{"compound": "SnSi7", "space_group": "P-4m2", "system": "+1.2% isotropic strain within the (001) plane", "method": "r2SCAN", "strain energy [meV/atom]": 3.113, "mean in-plane normal stress in the tension-positive convention [GPa]": 1.887}